DFT results

2H-MoTe2 (space group P63/mmc) doped with 1.6×10²¹ cm⁻³ vanadium occupying 12.5% of the molybdenum sites, layered bulk, periodic dopants (q = 0), undoped r2SCAN+rVV10 cell, w/o SOC
functional: LAK on r²SCAN+rVV10 geometries
remark: not checked against measurements; its carriers are neither clearly free nor bound; the valence band edge is ill-defined
calculated average position of the spin-minority impurity-derived gap band with respect to the valence band top: 0.18 eV
calculated lower edge of the minority-spin impurity band in the gap relative to the VBM: 0.10 eV
calculated upper edge of the minority-spin impurity band in the gap, measured from the valence band maximum: 0.34 eV
occupancy of the minority-spin in-gap impurity band: 3 %
projection of the spin-down (minority) in-gap impurity band onto the V atom: 18 %
projection of the spin-down (minority) in-gap impurity band onto the atoms adjacent to V: 15 %